Relaxed structures from a DFT study of the etch step (*O)3Si(OH) + H2O(g) + H2O(g) → (*O)2Si(OH)2 + *OH + H2O(g) (H2O breaking the Si-O back bond, with a second H2O as the proton's relay) on α-cristobalite SiO2(101) with 4.9 NH2 per nm²

They can include metastable forms, forms that only their symmetry keeps from distorting, and reference structures, such as a clean host or a free molecule. Many lattices were held, and may come from another functional. Learned potentials proposed many of the starting structures, and made any amorphous part.

A slab (25 H, 7 N, 58 O and 32 Si atoms), relaxed in r2SCAN+rVV10 with the first 40 atoms held:
122
Lattice="12.8567 0 0 -2.0524 12.6918 0 0 0 25" pbc="T T F"
H 7.08 2.814 6
H 3.353 5.987 6
H -0.375 9.16 6
H 8.755 12.333 6
H 1.73 0.184 6.474
H 10.859 3.357 6.474
H 7.132 6.53 6.474
H 3.405 9.703 6.474
O 5.86 1.102 7.332
O 2.133 4.275 7.332
O 11.262 7.448 7.332
O 7.535 10.621 7.332
Si 6.589 2.542 7.355
Si 2.862 5.715 7.355
Si -0.866 8.888 7.355
Si 8.264 12.061 7.355
Si 2.254 0.295 7.843
O 9.267 0.518 7.774
Si 11.383 3.467 7.843
O 5.539 3.691 7.774
Si 7.656 6.64 7.843
O 1.812 6.864 7.774
Si 3.929 9.813 7.843
O 10.941 10.037 7.774
O 0 2.816 7.898
O 9.129 5.989 7.898
O 5.402 9.162 7.898
O 1.675 12.335 7.898
Si 5.232 0.017 8.345
O 2.383 1.84 8.29
Si 1.505 3.19 8.345
O 11.512 5.013 8.29
Si 10.634 6.363 8.345
O 7.785 8.186 8.29
Si 6.907 9.536 8.345
O 4.058 11.358 8.29
O 7.806 2.577 8.414
O 4.078 5.75 8.414
O 0.351 8.923 8.414
O 9.481 12.096 8.414
Si 5.378 4.893 8.85
Si 1.651 8.068 8.848
Si 9.1 1.717 8.858
O 10.408 2.67 8.866
O 6.683 5.845 8.867
O 2.956 9.019 8.868
Si 10.782 11.24 8.853
O -0.77 12.194 8.867
O 5.266 0.686 9.809
O 1.515 3.812 9.833
O 10.663 6.994 9.826
O 6.94 10.167 9.824
O 5.165 4.324 10.346
O 8.879 1.157 10.36
O 1.437 7.515 10.352
O 10.618 10.678 10.362
Si 4.61 0.545 11.262
O 0.01 2.231 11.328
Si 0.849 3.616 11.286
Si 10.034 6.806 11.295
O 5.72 8.348 11.296
Si 6.329 9.858 11.28
O 9.212 5.411 11.351
O 1.93 11.754 11.4
O 3.45 1.656 11.478
O -0.129 4.864 11.587
O 9.045 8.04 11.606
O 5.144 10.912 11.565
Si 9.389 1.366 11.88
Si 5.69 4.433 11.872
Si 2.01 7.688 11.854
Si -1.718 10.907 11.879
O 7.173 3.806 12.002
O 3.488 7.053 11.962
O 10.835 0.675 12.076
O -0.217 10.334 12.076
O 9.567 2.933 12.258
O 2.119 9.243 12.302
O -1.667 12.469 12.288
O 5.735 0.887 12.366
Si 12.36 1.132 12.408
O 2.013 3.614 12.414
Si 8.682 4.286 12.39
O 5.793 5.956 12.4
O 11.229 6.83 12.387
Si 5.026 7.375 12.381
O 7.507 9.988 12.387
Si 1.335 10.652 12.419
H 4.901 11.025 12.504
Si 3.323 2.709 12.721
O 4.647 3.637 12.816
Si -0.314 5.96 12.772
Si 8.833 9.142 12.783
O 8.347 0.67 12.911
O 1.004 6.909 12.862
O 10.142 10.103 12.873
Si 6.843 0.586 13.481
N 5.219 8.072 13.937
N -0.246 1.798 13.962
N 8.876 4.928 13.961
N 1.668 11.288 13.991
H -0.397 2.799 14.073
H 8.718 5.928 14.074
H 4.982 9.05 14.056
H 3.567 11.553 14.143
O 4.536 11.758 14.061
H 1.367 12.259 14.122
N 3.132 1.865 14.197
N -0.565 5.192 14.274
N 8.598 8.37 14.287
H 2.173 1.812 14.527
H 11.318 5.096 14.546
H 7.625 8.279 14.567
O 6.619 1.693 14.668
H 8.43 4.426 14.718
H 4.851 7.545 14.719
H 12.216 1.303 14.751
H 1.345 10.737 14.778
H 3.777 2.094 14.94
H 0.017 5.445 15.058
H 9.183 8.629 15.066
H 7.093 1.507 15.481

A slab (25 H, 7 N, 58 O and 32 Si atoms), relaxed in r2SCAN+rVV10 with the first 40 atoms held:
122
Lattice="12.8567 0 0 -2.0524 12.6918 0 0 0 25" pbc="T T F"
H 7.08 2.814 6
H 3.353 5.987 6
H -0.375 9.16 6
H 8.755 12.333 6
H 1.73 0.184 6.474
H 10.859 3.357 6.474
H 7.132 6.53 6.474
H 3.405 9.703 6.474
O 5.86 1.102 7.332
O 2.133 4.275 7.332
O 11.262 7.448 7.332
O 7.535 10.621 7.332
Si 6.589 2.542 7.355
Si 2.862 5.715 7.355
Si -0.866 8.888 7.355
Si 8.264 12.061 7.355
Si 2.254 0.295 7.843
O 9.267 0.518 7.774
Si 11.383 3.467 7.843
O 5.539 3.691 7.774
Si 7.656 6.64 7.843
O 1.812 6.864 7.774
Si 3.929 9.813 7.843
O 10.941 10.037 7.774
O 0 2.816 7.898
O 9.129 5.989 7.898
O 5.402 9.162 7.898
O 1.675 12.335 7.898
Si 5.232 0.017 8.345
O 2.383 1.84 8.29
Si 1.505 3.19 8.345
O 11.512 5.013 8.29
Si 10.634 6.363 8.345
O 7.785 8.186 8.29
Si 6.907 9.536 8.345
O 4.058 11.358 8.29
O 7.806 2.577 8.414
O 4.078 5.75 8.414
O 0.351 8.923 8.414
O 9.481 12.096 8.414
O 10.412 2.657 8.844
Si 1.647 8.061 8.849
Si 10.772 11.242 8.849
Si 9.101 1.713 8.858
Si 5.374 4.891 8.851
O 6.679 5.845 8.865
O 2.952 9.019 8.871
O -0.767 12.181 8.868
O 1.61 3.888 9.791
O 10.724 7.031 9.805
O 6.89 10.158 9.84
O 5.287 0.584 9.865
O 5.164 4.308 10.345
O 1.436 7.464 10.339
O 8.938 1.162 10.374
O 10.487 10.729 10.355
Si 4.632 0.319 11.313
O 0.366 2.203 11.299
Si 1.073 3.65 11.283
O 9.052 5.73 11.348
Si 10.102 6.944 11.281
O 5.674 8.361 11.33
Si 6.323 9.842 11.312
O 1.719 11.634 11.267
O 9.908 3.286 11.64
O 0.003 4.798 11.643
O 9.278 8.29 11.571
O 3.652 1.549 11.658
Si 9.677 1.678 11.734
O 5.181 10.91 11.729
O 7.323 3.843 11.811
Si 5.817 4.408 11.823
Si 2.007 7.643 11.841
Si 11.071 10.907 11.845
O 11.064 0.85 11.862
O 3.494 7.039 11.949
O -0.383 10.1 11.892
Si 8.821 4.368 12.175
O 2.035 9.209 12.249
Si 12.583 1.155 12.34
O 2.303 3.689 12.336
Si 1.117 10.534 12.285
O -1.51 12.447 12.251
O 5.843 5.934 12.359
O 11.29 6.776 12.362
Si 5.03 7.327 12.4
O 7.497 9.987 12.405
O 5.743 0.167 12.502
Si 3.521 2.711 12.788
Si -0.266 5.909 12.791
Si 8.862 9.232 12.819
O 4.913 3.536 12.852
O 1.038 6.872 12.889
O 10.074 10.303 12.973
Si 4.588 11.619 13.049
O 8.811 1.583 13.084
H 8.556 0.736 13.504
N 9.081 4.696 13.838
N -0.091 1.798 13.915
N 1.192 11.193 13.885
H -0.269 2.796 14.033
N 5.205 7.953 13.982
O 5.846 12.108 13.993
H 1.092 12.205 13.969
O 3.792 10.651 14.07
H 2.8 10.802 14.137
H 8.709 5.583 14.163
H 4.676 8.799 14.188
N 3.193 2.002 14.304
N -0.542 5.151 14.294
N 8.588 8.382 14.258
H 2.206 1.949 14.543
H 8.812 3.948 14.465
H 11.329 4.995 14.495
H 7.623 8.28 14.551
H 0.586 10.75 14.565
H 12.324 1.291 14.672
H 5.058 7.279 14.723
H 5.746 11.841 14.91
H 9.241 8.39 15.024
H 3.753 2.275 15.098
H -0.044 5.483 15.106
